Computed values

ZnSnSeTe (#186) by optB86b-vdW+U (remark: doubtful) → electron band mass 0.48 mₑ
EuMg2H6 (P4/mmm), Cd substituting for Mg, 1 in 8 by PBEsol → cell parameter a 3.671 angstrom, c-axis length 8.020 angstrom, ⟨dNN⟩ (dopant site, 5-fold coordination) 1.929 angstrom, change in average atomic volume 0.592 %